First-principles data

At the r2SCAN+rVV10 level, Ir4TeSe5 (space group P21212) shows a shear modulus of 82 GPa and a tensile modulus of 210 GPa. According to r2SCAN, ZnCdMgAs₂ (space group I4₁/acd, no. 142) has a shear modulus of 26 GPa and a tensile modulus of 67 GPa. According to r2SCAN, tetragonal tin monophosphide has a shear modulus of 43 GPa and a tensile modulus of 105 GPa. According to r2SCAN, Cu₃Y (space group Pmmn, no. 59) (spin polarization neglected) has a shear modulus of 25.4 GPa and a tensile modulus of 69.8 GPa.